Simulation summary

HSE06 run on RhOsO₄ [No. 65] finished: calculated least direct gap = 1.49 eV
r²SCAN run on Hf₂Ta₄Al₃C₃ [No. 15] finished: plasma frequency = 3.25 eV, rms Fermi velocity = 4.52 ×10⁵ m/s, resistivity times mean free path = 22.4 ×10⁻¹⁶ Ω m², lowest plasma frequency = 2.21 eV, highest plasma frequency = 3.76 eV, resistivity times mean free path along best axis = 17.8 ×10⁻¹⁶ Ω m²
r²SCAN run on yavapaiite-type BaGe(PO₄)₂ [No. 12] finished: r2SCAN gap without the coupling = 5.34 eV
r2SCAN+rVV10 run on CoSe [Pmmn] finished: states at the Fermi level = 0.43 per eV per atom
r²SCAN run on CoGa4 [Im-3m] finished: bulk modulus = 93 GPa
r2SCAN+rVV10 run on Y₆PTe₅ [No. 12] finished: band centre from the Fermi level (filled shells, Te 5p) = -4.24 eV
r2SCAN+rVV10 run on neptunium monotelluride [No. 225] finished: states at the Fermi level = 0.80 per eV per atom
r²SCAN run on CaRuGe₂ [No. 11] finished: shear modulus = 34.4 GPa, Young's modulus = 92.2 GPa, Poisson ratio = 0.34, density = 6.01 g/cm³, hydrostatic bulk modulus = 94.7 GPa, universal anisotropy index = 0.88
r²SCAN run on CaHfZn2 [P4/mmm] finished: shear modulus = 40.4 GPa, Young's modulus = 102 GPa, Poisson ratio = 0.26, density = 7.11 g/cm³, hydrostatic bulk modulus = 70.3 GPa, universal anisotropy index = 1.1
r²SCAN run on NbPt₁₄Zn [No. 123] finished: states at the Fermi level = 1.04 per eV per atom
r²SCAN run on V₅Ga₄ [No. 139] finished: plasma frequency = 2.79 eV, rms Fermi velocity = 3.11 ×10⁵ m/s, resistivity times mean free path = 21.0 ×10⁻¹⁶ Ω m², lowest plasma frequency = 2.32 eV, highest plasma frequency = 3.54 eV, resistivity times mean free path along best axis = 12.6 ×10⁻¹⁶ Ω m²
r²SCAN run on Mg₂TiPd₉ [No. 123] finished: resistivity times mean free path along worst axis = 16.4 ×10⁻¹⁶ Ω m²